HSE06 run on RbLiZnO₂ (C2/m), Au_Zn, 1 in 6 finished: energy of substitution = 4.2 eV
SevenNet-0 (machine-learned potential) run on Mg₃MnO₄ (I4/mmm) (remark: not the ground state) finished: Voigt–Reuss–Hill shear modulus = 72.62 GPa, Young's modulus E in the Hill approximation = 184.9 GPa, elastic tensor component C11 = 214.4 GPa, elastic tensor component C12 = 96.98 GPa, elastic tensor component C13 = 95.78 GPa, elastic tensor component C33 = 217.5 GPa
HISS run on TaMn(110) slab (Pm-3m), 6.4 Å film finished: calculated bandgap = 0.0 eV
PBEsol+DMFT run on CoNiCuSi (F-43m) finished: largest local d moment surviving at long times in the paramagnet = 0.274 μB, max. instantaneous d moment = 1.378 μB